TiV3O (P4/nmm), compare: mixture; LDA against the same mixture relaxed again; LDA energy relative to the mixture of competing phases: 2 meV/atom
La4InS3 (Pm-3m), compare: mixture; LDA against the same mixture relaxed again; LDA energy relative to the mixture of competing phases: 125 meV/atom
ZrBe2 (P6/mmm), compare: mixture; LDA against the same mixture relaxed again; LDA energy relative to the mixture of competing phases: 57 meV/atom
Ni5O4S (P63/mmc), compare: mixture; LDA against the same mixture relaxed again; LDA energy relative to the mixture of competing phases: 46 meV/atom